Simulation summary

PbZnYb(10-10) slab (P63mc, hexagonal), 4.1 Å thick by LDA => work function 3.83 eV
MgNi2O4 (Cmcm) by BLYP => density of states within about 0.4 eV of the Fermi level 0.417 states/eV per atom, spin polarisation near the Fermi level 10.68 %, largest spin moment on one atom 0.769 μB
SnNiPtSc(110) slab (F-43m, cubic), 4.5 Å thick by HSE06 => work function 3.81 eV
ZnPt5 (P4/mmm, tetragonal), substitutional Pd on the Pt site (site 2 of 3), 1/20 substitution by HISS => density of states within about 0.4 eV of the Fermi level 0.694 states/eV per atom
strontium zincate(010) slab (Pna21, orthorhombic), 10.8 Å thick by vdW-DF-cx (remark: doubtful: it includes the strain energy of another functional's geometry) => surface energy 0.95 J/m2
Hf4TaN4 (I4/m), (101) surface, 11.4 Å film by HSE06 (remark: doubtful: it includes the strain energy of another functional's geometry) => surface energy 2.60 J/m2
Ba3Ca3As2P4 (P-62m), neutral Ba vacancy, 36-atom cell, from the pure elements by SevenNet-l3i5 (machine-learned potential) => defect formation energy 3.04 eV
strontium orthogermanate (P21/c, monoclinic), substitutional Bi on the Sr site (8-fold site), 1/8 substitution by PBEsol => net spin moment of the cell 1 μB
Au6PdMg(110) slab (Fmmm, orthorhombic), 11.7 Å thick by HSE06 (remark: doubtful: it includes the strain energy of another functional's geometry) => surface energy 0.91 J/m2
Rh3IrGe4 (Pm), neutral Rh-on-Ge antisite (site 4 of 4), 32-atom cell by HSE06 => density of states within about 0.4 eV of the Fermi level 0.345 states/eV per atom
InAl3Sb4 (R3m), (11-20) surface, 6.6 Å film by HSE06 => theoretical smallest direct gap 0.780 eV
zirconium(IV) selenide (C2/m, monoclinic) by PBEsol => bulk modulus 87 GPa